DFT results

Calculations on orthorhombic CuS (Cmcm) (r2SCAN structure, axes a < b < c) with LAK + Boltzmann transport with a constant mean free path (remark: the same calculation in r2SCAN missed its lab check; so anisotropic that a polycrystal's value can lie far from the mean) yield a 295 K Hall concentration (unsigned, from the mean Hall coefficient) of 1.31 ×10²² cm⁻³ and a Hall mobility at 295 K divided by the mean free path in nm of 2.17 cm²/(V s). Calculations on YCBr (C2/m) (r2SCAN structure, axes b < a < c) with r²SCAN + Boltzmann transport with a constant mean free path (remark: this method missed its lab check; without dispersion, so weakly bound layers or chains may lie too far apart; so anisotropic that a polycrystal's value can lie far from the mean; numerically unsure, as it hardly conducts in one direction) yield a 295 K Hall concentration (unsigned, from the mean Hall coefficient) of 1.25 ×10²² cm⁻³. Calculations on tetragonal LaNi2B2C (I4/mmm, no. 139) (relaxed using the r2SCAN functional) with PBEsol + Boltzmann transport with a constant mean free path (remark: the same calculation in r2SCAN missed its lab check) yield a 295 K Hall concentration (unsigned, from the mean Hall coefficient) of 7.50 ×10²² cm⁻³ and a Hall mobility at 295 K divided by the mean free path in nm of 0.695 cm²/(V s). Calculations on orthorhombic Pt5Ga3 (Cmmm, no. 65) (relaxed using the r2SCAN functional, c the shortest axis and b the longest) with LAK + Boltzmann transport with a constant mean free path (remark: the same calculation in r2SCAN missed its lab check; the lattice has imaginary phonons at 295 K in one or more functionals; so anisotropic that a polycrystal's value can lie far from the mean) yield a 295 K Hall concentration (unsigned, from the mean Hall coefficient) of 2.10 ×10²² cm⁻³ and a Hall mobility at 295 K divided by the mean free path in nm of 2.04 cm²/(V s). Calculations on hexagonal LaNiIn (P-62m, no. 189) (relaxed using the r2SCAN functional) with PBEsol + Boltzmann transport with a constant mean free path (remark: the same calculation in r2SCAN missed its lab check; so anisotropic that a polycrystal's value can lie far from the mean) yield a 295 K Hall concentration (unsigned, from the mean Hall coefficient) of 2.26 ×10²² cm⁻³ and a Hall mobility at 295 K divided by the mean free path in nm of 1.66 cm²/(V s). Calculations on AuBe5-type LuCu5 (relaxed using the r2SCAN functional) with r²SCAN + Boltzmann transport with a constant mean free path (remark: this method missed its lab check; the bands' parts of the mean Hall coefficient nearly cancel, so unequal scattering could change even its sign) yield a 295 K Hall concentration (unsigned, from the mean Hall coefficient) of 8.57 ×10²² cm⁻³ and a Hall mobility at 295 K divided by the mean free path in nm of 0.549 cm²/(V s). With PBEsol + Boltzmann transport with a constant mean free path, we obtain for orthorhombic LaRhGe2 (Cmcm, no. 63) (relaxed using the r2SCAN functional, c the shortest axis and b the longest) (remark: the same calculation in r2SCAN missed its lab check; so anisotropic that a polycrystal's value can lie far from the mean) a 295 K Hall concentration (unsigned, from the mean Hall coefficient) of 3.13 ×10²² cm⁻³ and a Hall mobility at 295 K divided by the mean free path in nm of 1.36 cm²/(V s). With LAK + Boltzmann transport with a constant mean free path, we obtain for tetragonal BaZn2Si2 (I4/mmm, no. 139) (relaxed using the r2SCAN functional) (remark: the same calculation in r2SCAN missed its lab check) a 295 K Hall concentration (unsigned, from the mean Hall coefficient) of 1.05 ×10²² cm⁻³ and a Hall mobility at 295 K divided by the mean free path in nm of 1.92 cm²/(V s). Calculations on tetragonal TlCu2Se2 (I4/mmm, no. 139) (relaxed using the r2SCAN functional) with HSE06 + Boltzmann transport with a constant mean free path (remark: the same calculation in r2SCAN missed its lab check; so anisotropic that a polycrystal's value can lie far from the mean) yield a 295 K Hall concentration (unsigned, from the mean Hall coefficient) of 2.20 ×10²² cm⁻³ and a Hall mobility at 295 K divided by the mean free path in nm of 1.23 cm²/(V s). Calculations on SrCd (Pm-3m) (r2SCAN structure) with r²SCAN + Boltzmann transport with a constant mean free path (remark: this method missed its lab check; the bands' parts of the mean Hall coefficient nearly cancel, so unequal scattering could change even its sign) yield a 295 K Hall concentration (unsigned, from the mean Hall coefficient) of 8.55 ×10²² cm⁻³ and a Hall mobility at 295 K divided by the mean free path in nm of 0.527 cm²/(V s). With r²SCAN + Boltzmann transport with a constant mean free path, we obtain for hexagonal Li2CuP (P63/mmc, no. 194) (relaxed using the r2SCAN functional) (remark: this method missed its lab check; the bands' parts of the mean Hall coefficient nearly cancel, so unequal scattering could change even its sign; so anisotropic that a polycrystal's value can lie far from the mean) a 295 K Hall concentration (unsigned, from the mean Hall coefficient) of 1.40 ×10²² cm⁻³ and a Hall mobility at 295 K divided by the mean free path in nm of 0.946 cm²/(V s). With HSE06 + Boltzmann transport with a constant mean free path, we obtain for LaRhAs (I41md) (r2SCAN structure) (remark: the same calculation in r2SCAN missed its lab check) a 295 K Hall concentration (unsigned, from the mean Hall coefficient) of 1.95 ×10²² cm⁻³ and a Hall mobility at 295 K divided by the mean free path in nm of 1.46 cm²/(V s).